Simulation summary

## MgSnN2 (Pna21), V substituting for Sn, 1 in 8
r2SCAN meta-GGA results
a: 5.885 Å
cell parameter along the b axis: 6.844 Å
c: 5.438 Å
mean dopant–neighbour distance over the 4 closest atoms: 1.892 Å
atomic volume change ΔΩ/Ω0: -1.686 %

## AlAu2Pd3 (C2/m, No. 12), neutral missing gold atom (VAu) (site 3 of 3), 36 atoms per supercell
DFT (PBEsol) results
near-Fermi-level density of states (DOS, window half-width ≈ 0.4 eV): 0.313 states/eV per atom

## Al5Sb3Te3 (Pm), I substituting for Te (2-fold site), 1 in 9
r2SCAN+rVV10 results
substitutional energy: 0.49 eV

## Ta3Ti2Ge3 (P63/mcm, No. 193), neutral titanium-on-tantalum antisite defect (TiTa), supercell size: 32 atoms, reference: pure elements
DFT-LDA results
remark: doubtful: it includes the strain energy of another functional's geometry
formation energy E_f: -0.89 eV

## cubic lithium sulfide (110) surface, 22.1 Å thick film
SCAN results
conduction band minimum below the vacuum level: 1.73 eV

## ZrSeTe (P21/m, No. 11), sheet, number of layers: 2
optB86b-vdW results
near-Fermi-level density of states (DOS, window half-width ≈ 0.2 eV): 0.159 states/eV per atom

## InAl5 (P4/mmm), neutral In-on-Al antisite (site 2 of 3), 54-atom cell
DFT (PBEsol) results
remark: doubtful
near-Fermi-level density of states (DOS, window half-width ≈ 0.4 eV): 0.394 states/eV per atom

## Ga2B3P5 (Cm)
DD-r2SCANH results
50th-percentile optical transition energy: 6.022 eV

## Sc5ZrRh4 (P4/mmm), (110) surface, 4.5 Å film
DFT (PBEsol) results
surface energy γ: 1.55 J m⁻²

## Cd4SeTe3 (Amm2, No. 38)
r2SCAN meta-GGA results
calculated energy band gap: 0.83 eV

## cesium tetrafluoroarsenate(III) (CsAsF4) (C2, No. 5), (100) slab, 15.2 Å thick film
HSEsol+SOC results
calculated energy band gap: 6.18 eV

## TaMo3S6Se2 (P-6m2), P substituting for S (site 3 of 3), 1 in 18
r2SCAN+SOC results
remark: doubtful: it includes the strain energy of another functional's geometry
substitutional energy: 1.72 eV

## SnY2N (P63/mmc, No. 194), carbon-on-nitrogen substitution (CN), sublattice concentration 1/8
r2SCAN+D3(BJ)-ATM results
substitutional energy: 2.33 eV

## Ti4MgCa3O12 (Pm, No. 6)
rigid-ion Morse (force field) results
shear modulus (VRH average): 100.4 GPa
E_Hill: 254.4 GPa
highest Γ-point phonon frequency of the simulation cell: 856.7 cm-1
ν (Hill average): 0.267
isotropic aggregate VP: 8.901 km s⁻¹
transverse sound velocity vt of the polycrystalline aggregate: 5.019 km s⁻¹

## ScTe2 (Immm)
DFT (PBEsol) results
volume: 25.9 Å^3/atom

## Ga4In4As3Sb5 (Pmm2, No. 25), neutral interstitial arsenic (As(i)), supercell size: 32 atoms, reference: pure elements
DFT (PBEsol) results
formation energy E_f: 1.93 eV